First-principles data

GaAl2P3 (I-4m2) | r²SCAN+D3(BJ) | atomic volume 20.3 A^3/atom
Co$_2$RhTa (P4/mmm) | DFT (PBEsol) | calculated density 13.34 g/cm^3 | average distance from each atom to its closest neighbor 2.598 angstrom | cell parameter a 3.706 angstrom | lattice parameter c 3.641 angstrom | average Rh-site bond length (12 nearest neighbors) 2.605 angstrom
cubic ReO$_3$ | rev-vdW-DF2 | Fermi velocity averaged over the Fermi surface 8.292 10⁵ m/s
tetragonal TiPbO$_3$ (P4mm), -3% biaxial strain in the (001) plane, other dimensions held | HSE06 hybrid DFT | calculated bandgap energy 2.76 eV